First-principles data

Mn14FeCo intermetallic (P4/mmm) / MEAM (force field) / shear modulus (Hill average): 41.94 GPa / Young's modulus (Hill average): 114.5 GPa / elastic constant C11: 213.6 GPa / elastic constant C12: 85.95 GPa / elastic constant C13: 127.2 GPa / elastic constant C33: 171.9 GPa
Lu3HfN4 (lutetium hafnium nitride) (Cmmm) / MS-PBEl / volume: 13 Å³/atom
MgHgTe2 (Pmn21), +1.5% uniaxial strain along [010] / HSE06 / volume: 35 Å³/atom
Y6PdIn2 intermetallic (P-62m), +3.6% shear strain between [1-100] and [11-20] / r2SCAN / density of states within about 0.2 eV of the Fermi level: 1.375 states/eV per atom / energy relative to the unstrained cell: 2.681 meV/atom / shear stress: 0.864 GPa
In2CO (R-3m) / optB88-vdW / density of states within about 0.2 eV of the Fermi level: 0.148 states/eV per atom
Cu2Al3 intermetallic (P-3m1), +1.6% biaxial strain in the (10-10) plane / EAM (force field) / volume: 16 Å³/atom
Ta2Nb5 intermetallic (C2/m) / SevenNet-0 (machine-learned potential) (remark: without LO-TO splitting) / highest zone-center phonon: 142 cm-1
ordered Hf0.25Zr0.75N (C2/m), -1.5% uniaxial strain along [100] / PBEsol / volume: 12 Å³/atom